hybrid DFT (HSE06) run on MnInSi in No. 47 finished: ΔHf = 0.29 eV atom⁻¹
rev-vdW-DF2 run on ZrRuCoAl in No. 216 finished: ΔHf = -0.63 eV atom⁻¹
SOGGA11 run on layered perovskite NaLaTiO4 (remark: doubtful: it includes the strain energy of another functional's geometry) finished: ΔHf = -2.59 eV atom⁻¹
DFT-LDA run on ordered Mg0.25Zn0.75Se0.75Te0.25 in No. 156 (remark: doubtful: it includes the strain energy of another functional's geometry) finished: ΔHf = -0.70 eV atom⁻¹
hybrid DFT (HSE06) run on AlInSbBi in Pmm2 finished: ΔHf = -0.14 eV atom⁻¹
SevenNet-l3i5 (machine-learned potential) run on AlPS3Se in No. 1 finished: ΔHf = -0.53 eV atom⁻¹
DFT (PBEsol) run on AgHg2BSe2S2 in No. 31 finished: ΔHf = -0.20 eV atom⁻¹
DFT (PBEsol) run on Cu2PbSe2Te in Imm2 finished: ΔHf = -0.12 eV atom⁻¹
SevenNet-0 (machine-learned potential) run on LuNi4In in F-43m finished: ΔHf = -0.43 eV atom⁻¹
rSCAN run on Ta2AuAl in No. 123 finished: ΔHf = -0.20 eV atom⁻¹
WC run on Ge2BiSbSe5 in No. 8 (remark: doubtful: it includes the strain energy of another functional's geometry) finished: ΔHf = -0.23 eV atom⁻¹
RPA@r2SCAN run on CaMgRh2N2 in No. 123 (remark: doubtful: it includes the strain energy of another functional's geometry) finished: ΔHf = -0.33 eV atom⁻¹
RPA@r2SCAN run on MoNi in No. 51 (remark: doubtful: it includes the strain energy of another functional's geometry) finished: ΔHf = 0.02 eV atom⁻¹
r2SCAN+rVV10 run on half-Heusler HfCoBi in No. 216 finished: ΔHf = -0.35 eV atom⁻¹
PET-OMat-S (machine-learned potential) run on ordered Mg0.2Zn0.8Te0.4Se0.6 in No. 1 finished: ΔHf = -0.69 eV atom⁻¹
hybrid DFT (HSE06) run on ScZnGa5 in No. 123 finished: ΔHf = -0.22 eV atom⁻¹